Simulation summary

DFT-PBEsol run on hydroxylated monoclinic HfO2(-111), with 2.3 terminal OH and 2.3 bridging OH per nm², band of the antisymmetric C-H stretch of CH3 bonded to N (the lower in wavenumber of 2 such; one mode per cell) at the reacting site after the step O-H* + SiMe2(NMe2)2 → O-SiMe2(NMe2)* + HNMe2, 1.3 nm² cell (remark: not checked against measurements; the product may have lower forms) finished: infrared band strength per cell for out-of-plane polarisation = 4.2 km/mol